Simulation summary

CdSbSnI (Pmmn)
functional: DFT-PBEsol
density of states within about 0.2 eV of the Fermi energy: 0.378 states/eV per atom